- a-Al₂O₃-coated a-InGaZnO₄, Zn atom (bonded to 4 O at 1.83 to 2.08 Å; 4.0 Å from the defect's centre; 2.4 Å into the amorphous InGaZnO4 from the interface) at C on O's site with added H (charge +7; 4.6 Å into the amorphous InGaZnO4 from the interface) in a stack: DFT-HSE06 (remark: one small model of the interface; includes a wider rearrangement of the stack; an unsure alignment; atoms move off their sites) intrinsic-atomic-orbital (IAO) charge of Zn (ground state) 1.52 e